{"formula": "Ir4MnCa2P3", "sg": "P-4m2", "xc": "DFT (r2SCAN)", "N(E_F) including spin-orbit coupling [per eV per atom]": 0.35, "cohesive energy with SOC [eV atom⁻¹]": 5.18}
{"formula": "Al2FeZr6", "sg": "P-62m", "xc": "DFT (r2SCAN)", "ρλ figure of merit along the worst transport axis [×10⁻¹⁶ Ω m²]": 43.0}